DFT results

Compound  Symmetry  Method  Result
BaV2O2F8  P-1  HSE06  calculated least direct gap 5.61 eV; density 2.56 g/cm³; energy above competing phases 5 meV/atom
ScTh₃P₂O₃N  P3m1, #156  HSE06  calculated least direct gap 2.02 eV
ZnBe₂Se₃  Cc, #9  r2SCAN+rVV10  calculated least direct gap 3.67 eV
NiAl₂O₅  P1̄, #2  r2SCAN+U  calculated least direct gap 1.43 eV